{"formula": "amorphous In-Zn oxide (In:Zn = 1:2)", "case": "In atom (bonded to 6 O; 3.42 Å from the defect) at interstitial H (charge +1; as a hydroxyl; nearest metals Zn at 2.3 Å, In at 2.5 Å, In at 2.6 Å, In at 2.8 Å and In at 2.9 Å)", "xc": "HSE06 on r²SCAN geometries", "remark": "such values missed their lab check, which had only other elements; a learned potential made the glass", "¹¹⁵In quadrupole coupling C_Q (eQV_zz/h) [MHz]": -149}
{"formula": "YSi", "sg": "Cmcm, #63", "case": "vacancies created by randomly removing Si atoms, 6.2 per 100 lattice sites, i.e. 12% of the Si sublattice, ferromagnetic initialization, static lattice, directionally averaged", "xc": "r²SCAN + Kubo-Greenwood on PBEsol geometries", "remark": "this functional tends to overestimate metals' moments; relaxed without spin", "spin-up residual resistivity (spin parallel to the initial moments) [micro-ohm cm]": 320, "residual resistivity ρ_↓ of the spin channel antiparallel to the initial magnetic moments [micro-ohm cm]": 290}